1. alpha-GaN, complex of a N interstitial and N-site P, charge 0, spin 1/2, about Cs symmetry, nucleus: Ga with 4 N at 1.91 to 1.96 Å, 4.7 Å from the atom with the most spin, mean of 2 alike: PBEsol on HSE06 geometries (remark: the isotropic part lacks core polarization) isotropic hyperfine parameter a(⁶⁹Ga) 32.6 MHz, Ga-69 dipolar hyperfine constant A$_{dip}$ (A∥ = A$_{iso}$ + 2A_dip) 2.54 MHz
2. 4H-SiC, complex of Si-site Ga and Si-site B, 4H polytype, charge -1, spin 1/2, on the hexagonal site of Si and the hexagonal site of Si, about C1 symmetry, nucleus: Ga with 4 C at 1.98 to 2.15 Å, part of the defect, 2.15 Å from the atom with the most spin: r2SCAN on HSE06 geometries (remark: the isotropic part lacks core polarization; in a test radical the isotropic part was over 25% off the all-electron value) isotropic hyperfine parameter a(⁶⁹Ga) -114 MHz, Ga-69 dipolar hyperfine constant A$_{dip}$ (A∥ = A$_{iso}$ + 2A_dip) 36.3 MHz
3. monoclinic Ga$_{2}$O$_{3}$, complex of O-site S and O-site S, charge +1, spin 1/2, on the O site with 3 Ga at a mean 1.91 Å and the O site with 3 Ga at a mean 1.91 Å, about Ci symmetry, nucleus: Ga with 5 O at 1.93 to 2.09 Å and 1 S at 2.36 Å, 2.36 Å from the atom with the most spin, mean of 2 alike: HSE06 (remark: this charge is never the stable one; the isotropic part lacks core polarization) isotropic hyperfine parameter a(⁶⁹Ga) 199 MHz, Ga-69 dipolar hyperfine constant A$_{dip}$ (A∥ = A$_{iso}$ + 2A_dip) 15.8 MHz
4. zinc-blende GaAs (F-43m), Zr on Ga's site, charge 0, spin 1/2, about D2 symmetry, nucleus: Ga with 4 As at 2.44 to 2.46 Å, 4.06 Å from the atom with the most spin, mean of 4 alike: HSE06 (remark: the isotropic part lacks core polarization) isotropic hyperfine parameter a(⁶⁹Ga) 136 MHz, Ga-69 dipolar hyperfine constant A$_{dip}$ (A∥ = A$_{iso}$ + 2A_dip) 3.18 MHz
5. corundum (Al$_{2}$O$_{3}$), complex of Al-site Ga and O-site C, charge 0, spin 1, about C1 symmetry, nucleus: Ga with 1 C at 1.90 Å and 5 O at 1.90 to 2.11 Å, part of the defect, 1.9 Å from the atom with the most spin: HSE06 (remark: the isotropic part lacks core polarization) isotropic hyperfine parameter a(⁶⁹Ga) -42.2 MHz, Ga-69 dipolar hyperfine constant A$_{dip}$ (A∥ = A$_{iso}$ + 2A_dip) 6.43 MHz